Simulation summary

compound  system  theory  remark  q(EF = E_VBM), Si0.5Ge0.5 [e]  stable defect charge state at EF = EC of Si0.5Ge0.5 [e]
Ge•(Si₂Ge) dangling bond near the relaxed Si0.5Ge0.5(001)/SiO2 boundary  in the Si0.5Ge0.5, 0.9 Å away from interface 1  TASK  one site in one model; shallow levels aren't counted  0.00  -1